{"formula": "ZnIn5", "sg": "R32", "case": "under biaxial strain of -0.5% in the (0001) plane", "xc": "r2SCAN", "remark": "doubtful", "strain energy per atom [meV/atom]": 0.241}